- clean rutile GeO2 (110) surface, ordered monolayer of the carboxylic acid C9H18O2 (R-COOH → RCOO* + H*, R = octyl, H* on a surface anion), surface density 2.8 molecules per nm², 1 in each cell: optB88-vdW on rev-vdW-DF2 geometries (remark: not checked against measurements; sensitive to the slab's thickness) reaction energy per molecule relative to the uncoated surface and gas-phase molecules (negative = favorable) -2.86 eV
- clean Pt(111), ordered monolayer of the alcohol C18H38O (R-OH → RO* + ½ H2, R = octadecyl), surface density 3.75 molecules per nm², 1 in each cell: BEEF-vdW on rev-vdW-DF2 geometries (remark: not checked against measurements) reaction energy per molecule relative to the uncoated surface and gas-phase molecules (negative = favorable) -0.62 eV, surface work function prior to functionalisation 5.92 eV
- clean θ-TaN(0001) (Ta-terminated), ordered monolayer of the phosphonic acid C18H39O3P (R-PO(OH)2 → RPO3H* + ½ H2, R = octadecyl), surface density 3.84 molecules per nm², 2 in each cell: rev-vdW-DF2 (remark: not checked against measurements; the uncoated surface has a lower, rebuilt form; a head's P has sunk onto the metal, so it's no plain phosphonate; a packing that reacted further is lower, so the layer may not last; a proton has passed between the heads, so the equation gives their average form) reaction energy per molecule relative to the uncoated surface and gas-phase molecules (negative = favorable) -4.79 eV, reaction energy per unit area relative to the uncoated surface and gas-phase molecules (negative = favorable) -18.4 eV/nm²
- pristine (110) face of NiAl, ordered monolayer of the thiol C8H18S (R-SH → RS* + ½ H2, R = octyl), surface density 4.33 molecules per nm², 1 in each cell: optB88-vdW on rev-vdW-DF2 geometries (remark: not checked against measurements) reaction energy per molecule relative to the uncoated surface and gas-phase molecules (negative = favorable) -2.00 eV